compound, case, theory, remark, added area-specific resistance vs. the undoped boundary [fΩ m²], AR [fΩ m²], average reflection probability R [%], conductance per area from the Landauer formula [×10¹⁵ S/m²]
Si at the Σ11(332)[1-10] STGB in bcc Mo, "dopant on Mo site, 1.07 dopant atoms/nm²", PBEsol + Landauer transport, the same calculation in r2SCAN missed its lab check on pure metals' clean boundaries; may not be converged, -0.072, 0.813, 50.4, 0.6192
Ni impurity in a Σ3 [1-10](112) symmetric tilt boundary of FCC Cu, "dopant on Cu site, 3.19 dopant atoms/nm²", r²SCAN + Landauer transport, this method missed its lab check on pure metals' clean boundaries; the solute hardly binds there; the solute's site lies off the boundary plane; may not be converged, 0.034, 0.139, 13.6, 0.9743
C at the (11-22)[1-100] symmetric tilt boundary in hexagonal close-packed Ru, "interstitial solute, N/A = 4.23 nm⁻²", r²SCAN + Landauer transport, this method missed its lab check on pure metals' clean boundaries; may not be converged, 0.020, 0.412, 40.8, 0.9923